First-principles data

| Formula | Symmetry | System | Method | Remark | Result |
|---|---|---|---|---|---|
| diamond cubic elemental silicon | Fd3̄m, cubic | substitutional Au (AuSi), spin-1/2 center with charge 0 and roughly C1 symmetry | DD-PBE0 on HSE06 geometries | not the lowest state that a search found; the ground state is unsure | total spin-up minus spin-down population of the Au atoms 0.16 electrons; total spin-up minus spin-down population of the Si atoms 0.84 electrons |
| β-trisilicon tetranitride | P6₃/m, hexagonal | Au on the Si site (AuSi), spin-1/2 center with charge 0 and roughly C1 symmetry | DD-PBE0 on HSE06 geometries | the ground state is unsure | total spin-up minus spin-down population of the Au atoms 0.28 electrons; total spin-up minus spin-down population of the N atoms 0.68 electrons; total spin-up minus spin-down population of the Si atoms 0.04 electrons |